Calculated properties

- C₅H₅NO₃S (#14), at 3 GPa: HSE06+D3 maximum first-shell bond length around oxygen 1.451 Å, volume change -10.59 %
- Ge₂SnSiO₈ (#47), ε_[001] = -2%, uniaxial: r2SCAN maximum first-shell bond length around oxygen 1.970 Å, mean lateral strain ε_lat 0.211 %
- ruthenium oxide RuO₄ (#15), +1% (001) biaxial strain: HSE06+D3 maximum first-shell bond length around oxygen 1.670 Å, lattice strain perpendicular to the (001) planes -0.492 %
- La4IrO7 (C2/m), at 6 GPa: r2SCAN maximum first-shell bond length around oxygen 2.492 Å, volume change -4.419 %
- C5H6IN3O2 (P212121), at 1 GPa: r2SCAN+D3(BJ) maximum first-shell bond length around oxygen 1.230 Å, volume change -6.396 %
- Ba₄Mg₄AsP₃O₂ (#38), -1.5% (010) biaxial strain: HSE06 maximum first-shell bond length around oxygen 2.160 Å, lattice strain perpendicular to the (010) planes 0.153 %
- lanthanum scandium oxide LaSc₃O₆ (#44), -0.5% (010) biaxial strain: r2SCAN maximum first-shell bond length around oxygen 2.227 Å, lattice strain perpendicular to the (010) planes 0.455 %
- polar orthorhombic ZrO₂, +1.5% (010) biaxial strain: HSE06 maximum first-shell bond length around oxygen 2.338 Å, lattice strain perpendicular to the (010) planes -0.953 %
- MgZnSn₂P₄O₁₆ (#12), +1.5% (001) biaxial strain: r2SCAN maximum first-shell bond length around oxygen 1.571 Å, lattice strain perpendicular to the (001) planes -0.596 %
- Ba₂MnP₂O₈ (#12), -1.6% (001) biaxial strain: HSE06 maximum first-shell bond length around oxygen 1.548 Å, lattice strain perpendicular to the (001) planes 1.210 %
- Pb2Zr3O8 (C2/m), +0.5% biaxial strain in the (010) plane: HSE06 maximum first-shell bond length around oxygen 2.318 Å, lattice strain perpendicular to the (010) planes -0.233 %
- YBiO2Se (Cmcm), +2.4% biaxial strain in the (100) plane: HSE06 maximum first-shell bond length around oxygen 2.283 Å, lattice strain perpendicular to the (100) planes -1.223 %
- C₂₀H₁₇ClN₂O₄ (#1), at 3 GPa: rVV10 maximum first-shell bond length around oxygen 1.494 Å, volume change -12.05 %
- bismuth niobium oxide BiNbO₄ (#36), +1.5% (001) biaxial strain: HSE06 maximum first-shell bond length around oxygen 2.339 Å, lattice strain perpendicular to the (001) planes -1.074 %
- C4H5NO4Se (P-1), +1.6% uniaxial strain along [010]: rVV10 maximum first-shell bond length around oxygen 1.635 Å
- C4Cl6Ge2O4Ru (P21/c), at 2 GPa: HSE06+D3 maximum first-shell bond length around oxygen 1.131 Å, volume change -14.25 %
- α-O (#12), at 1.5 GPa: HSE06+D3 maximum first-shell bond length around oxygen 1.208 Å, volume change -17.24 %
- post-perovskite Fe2O3 (Cmcm), +2.4% biaxial strain in the (010) plane: r2SCAN maximum first-shell bond length around oxygen 2.076 Å, lattice strain perpendicular to the (010) planes -1.653 %
- KAgO2 (Pmmm), -3% biaxial strain in the (001) plane: HSE06 maximum first-shell bond length around oxygen 1.980 Å, lattice strain perpendicular to the (001) planes 1.553 %
- strontium copper oxide SrCuO₂ (#63): r2SCAN maximum first-shell bond length around oxygen 1.958 Å
- C₂₆H₂₈N₄O₂ (#14), at 1 GPa: rVV10 maximum first-shell bond length around oxygen 1.250 Å
- α-PbO₂ (#60), at 2 GPa: r2SCAN maximum first-shell bond length around oxygen 2.235 Å, volume change -1.619 %
- lithium magnesium iron oxide LiMgFeO₃ (#44), ε_[001] = +0.75%, uniaxial: r2SCAN maximum first-shell bond length around oxygen 2.249 Å, mean lateral strain ε_lat -0.116 %
- C₅H₉NO₃S (#1): r2SCAN+D3(BJ) maximum first-shell bond length around oxygen 1.249 Å
- urea phase IV (CH₄N₂O): rVV10 maximum first-shell bond length around oxygen 1.273 Å
- C₁₀H₆O₆ (#15), at 1.5 GPa: r2SCAN+D3(BJ) maximum first-shell bond length around oxygen 1.365 Å, volume change -7.844 %
- MoOBr2 (C2/m), +1.2% biaxial strain in the (100) plane: r2SCAN+rVV10 maximum first-shell bond length around oxygen 1.906 Å, lattice strain perpendicular to the (100) planes -0.980 %
- Nb2O5 (Pmma): r2SCAN maximum first-shell bond length around oxygen 2.137 Å
- C₄H₆N₄O₃S₂ (#2), at 6 GPa: r2SCAN+D3(BJ) maximum first-shell bond length around oxygen 1.433 Å, volume change -17.79 %
- barium strontium tungsten oxide Ba₂SrWO₆ (#12), +2.25% (010) biaxial strain: HSE06 maximum first-shell bond length around oxygen 1.942 Å, lattice strain perpendicular to the (010) planes -1.858 %
- scandium tantalum niobium oxide Sc₂TaNbO₈ (#30), at 16 GPa: r2SCAN maximum first-shell bond length around oxygen 2.097 Å, volume change -6.366 %
- C7H10O5 (P21): r2SCAN+D3(BJ) maximum first-shell bond length around oxygen 1.473 Å